Simulation summary

Compound & Space group & Case & Functional & Result \\
\hline
Sn$_2$NaAs$_2$ & R$\bar{3}$m & - & optB86b-vdW & formation energy -0.27 eV per atom \\
InLaBaSe$_4$ & P2$_1$ & - & r2SCAN+rVV10 & shear modulus 20 GPa; Young's modulus 50 GPa \\
B$_5$As$_4$P & I$\bar{4}$ & - & r²SCAN & bulk modulus 147 GPa \\
NiNa$_5$O$_4$ & Pbca & temperature: 300 & Boltzmann equation in r2SCAN+U & mean width of the phonons, as a share of their frequency, at 300 K by the Boltzmann equation in r2SCAN+U 4.80 %; share of the lattice thermal conductivity that is tunnelling between modes at 300 K by the Boltzmann equation in r2SCAN+U 43.00 % \\
ClF3 & Pnma & - & BSE on r2SCAN & linear dichroism of the Cl K edge 1.89 Mb; depth of the Cl K edge's first peak under the conduction band by the Bethe-Salpeter equation 6.6 eV \\
CsPb2I5 & Cmmm & - & r2SCAN+rVV10 & volume 46.5 Å³ per atom \\
CaRh2P2 & I4/mmm & - & revTPSS & formation energy -0.96 eV per atom \\
Hg$_2$PoF$_5$ & P4$_1$2$_1$2 & - & r²SCAN & contrast of the reflectance between polarisations at 633 nm 65 points \\
SnZrO$_4$ & I4$_1$md & - & r²SCAN & volume 12.5 Å³ per atom \\
AlBeAsTe & R3m & temperature: 300 & r²SCAN & lattice thermal conductivity along c at 300 K by the Boltzmann equation in r2SCAN 45.53 W/(m K); rise in the lattice thermal conductivity in r2SCAN at 300 K with one isotope of each element 16.4 % \\
cotunnite-type PbF$_2$ & - & - & r2SCAN+rVV10 & net magnetic moment 0.00 μB per atom \\
B2 RhMg & - & - & phonons alone in r2SCAN, at 300 K & mean free path of electrons at 300 K in r2SCAN 18.1 nm \\
Al$_2$RuNi & P4/mmm & - & r²SCAN & volume 12.5 Å³ per atom \\
FeB2P3O12 & C2 & - & r2SCAN+U & shear modulus 48 GPa; Young's modulus 117 GPa \\
AlAuGeTe$_4$ & I$\bar{4}$ & - & HSE06+D3 & calculated band gap 0.72 eV \\
Cd$_2$YBaLi$_2$NaSb$_4$ & P2$_1$/m & - & r²SCAN & energy above competing phases 28 meV/atom \\